Simulation summary

third transition state in the aqueous cleavage of the Si-Si bond of Si(SiH3)(OH)2-SiH3 (a cluster model of silicon) by water, 6 further explicit waters, in pure water, associative path; at this point: H transfer / ωB97M-V/SMD//B3LYP-D4 / q_IAO(central Si): 1.50 e / leaving Si atom charge (IAO): -0.13 e